DFT results

formula & space group & case & theory & defect formation energy [eV] \\
\hline
Rb2LuSi4O10F & P21/m, monoclinic & neutral rubidium vacancy (V_Rb), lattice site 2e, (x, y, z) = (0.08, 0.25, 0.08), at the Rb-rich chemical potential & r2SCAN meta-GGA & 5.73 \\
Zr3Ti2Ga3 & P63/mcm, hexagonal & neutral titanium vacancy (V_Ti), Ti-rich conditions & r2SCAN meta-GGA & 3.12 \\
Zr2Te3 & R-3, rhombohedral & neutral zirconium vacancy (V_Zr), 3a site (0, 0, 0), Zr-rich conditions & r2SCAN+rVV10 & 1.12 \\
lithiowodginite (LiTa3O8) & - & neutral oxygen vacancy (V_O), Wyckoff position 8f (0.15, 0.05, 0.06), in the O-rich limit & r2SCAN meta-GGA & 6.11 \\
CaCu2O3 & Cmmm, orthorhombic & neutral calcium vacancy (V_Ca), Ca-rich conditions & r2SCAN meta-GGA & 7.28 \\
Al7BN8 & Cm & neutral B vacancy, B-rich & r2SCAN meta-GGA & 6.52 \\
Ba2Zn2Bi2O & P63/mmc & neutral Bi vacancy, Bi-rich & r2SCAN+rVV10 & 2.81 \\
SnV2O7 & Pa-3, cubic & neutral oxygen vacancy (Vac_O), under oxygen-rich conditions, 24d position at fractional coordinates 0.06, 0.7, 0.4 & r2SCAN meta-GGA & 4.22 \\